α-cristobalite SiO2(101) surface with 4.9 single silanol groups per nm², band of the O-H stretch of weakly hydrogen-bonded OH bonded to Ga and Si (one mode per cell) at the reacting site after the step O-SiMe3* + GaMe3 → O-GaMe2* + SiMe4 (earlier: SiMe3(NMe2) binds at O-H and loses NMe2 as HNMe2), 1.6 nm² supercell by rev-vdW-DF2 (remark: the product may have lower forms) -> mean length of the stretching bonds 0.987 Å